Simulation summary

CH$_{3}$CHI adsorbate on Ru(0001) precovered with ethylcyclopentadienyl at an areal density of 1.9 nm⁻², periodic surface cell of 1.59 square nanometres by optB88-vdW//rev-vdW-DF2 (remark: the same calculation in rev-vdW-DF2 missed its lab check on clean surfaces) => formation energy (against CH4(g), HI(g) and H2(g)) 2.02 eV
CCO on O-precovered Mo(321) (18.9 O/nm²), periodic surface cell of 1.11 square nanometres by optB88-vdW//rev-vdW-DF2 (remark: the same calculation in rev-vdW-DF2 missed its lab check on clean surfaces; the surface itself rearranges; the layer rearranges into a lower form than its reference; an adsorbed state may be short-lived; may include a further rebuilding of the surface) => formation energy (against CH4(g), H2O(g) and H2(g)) 4.74 eV, change in adsorption energy from the clean surface (positive if weaker) 3.24 eV
N_O in amorphous Ga-Zn oxide (Ga:Zn = 2:1), average of 8 sites where the defect anion has 2 Ga and 1 Zn neighbors, Fermi level at the CBM, relative to ½N$_{2}$ and ½O$_{2}$ by HSE06 (remark: a learned potential made the glass; not checked against measurements, and a related check on crystals missed; a single hole may be bound too weakly) => formation energy (charge 0) 4.65 eV
C adatom on Ir(211) already carrying 9.1 CO species/nm², periodic surface cell of 1.09 square nanometres by RPBE//rev-vdW-DF2 (remark: the same calculation in rev-vdW-DF2 missed its lab check on clean surfaces) => formation energy (against CH4(g) and H2(g)) 2.13 eV, change in adsorption energy from the clean surface (positive if weaker) 0.55 eV